We ran r²SCAN+rVV10 on orthorhombic HgNaCl$_3$ (No. 62) and found that its average volume of sodium atoms by Bader partitioning is 9.4 Å3, its average volume of mercury atoms by Bader partitioning is 22.0 Å3 and its average volume of chlorine atoms by Bader partitioning is 31.8 Å3.